Computed values

PBEsol run on strontium dithionate (SrS₂O₆), chlorine atom occupying a sulfur lattice site in a sheet, doped with 7.14% chlorine finished: net spin magnetization integrated over the cell = 1 Bohr magnetons, largest local magnetic moment (spin contribution) = 0.132 Bohr magnetons
r²SCAN+rVV10 run on CuAgF₆ [R-3], zinc atom occupying a copper lattice site, site fraction 1/4 finished: net spin magnetization integrated over the cell = 1 Bohr magnetons, largest local magnetic moment (spin contribution) = 1.073 Bohr magnetons
r2SCAN run on CsCl-type potassium fluoride, oxygen atom occupying a fluorine lattice site, site fraction 1/16 finished: net spin magnetization integrated over the cell = 0.999 Bohr magnetons, largest local magnetic moment (spin contribution) = 0.753 Bohr magnetons
BLYP+U run on cesium monouranate (Cs₂UO₄) [Cmmm], neutral vacant uranium site, cell size N_atoms = 28 finished: net spin magnetization integrated over the cell = 6 Bohr magnetons, largest local magnetic moment (spin contribution) = 0.805 Bohr magnetons
SOGGA run on HgCdC₄N₄S₄ [P1], neutral vacant nitrogen site, cell size N_atoms = 28 finished: net spin magnetization integrated over the cell = 0.999 Bohr magnetons, largest local magnetic moment (spin contribution) = 0.241 Bohr magnetons
optB86b-vdW run on ordered Ta₁.₅Nb₀.₅O₅ [Cm], nitrogen atom occupying an oxygen lattice site (site 8 of 8), doped with 10% nitrogen finished: net spin magnetization integrated over the cell = 1 Bohr magnetons, largest local magnetic moment (spin contribution) = 0.468 Bohr magnetons
TPSS run on orthorhombic zinc silicon nitride [Pna2₁], platinum atom occupying a zinc lattice site, site fraction 1/8 finished: net spin magnetization integrated over the cell = 2 Bohr magnetons, largest local magnetic moment (spin contribution) = 1.044 Bohr magnetons
r²SCAN+D3(BJ) run on Mg2Cd3S5 [Imm2], neutral Cd vacancy (site 1 of 2), 30-atom cell (remark: doubtful: the moment doesn't fit the electron count, so bands are partly filled on this k-mesh) finished: net spin magnetization integrated over the cell = 1.667 Bohr magnetons, largest local magnetic moment (spin contribution) = 0.289 Bohr magnetons